crystal, symmetry, system, theory, N(E) within ~0.4 eV of EF [states/eV per atom]
HfTiSi4, #38, "Al-for-Si substitution (Al_Si) (site 3 of 4), with 25% aluminum", PBE, 0.313
TiV3Al2C2, #156, -, r2SCAN+SOC, 0.487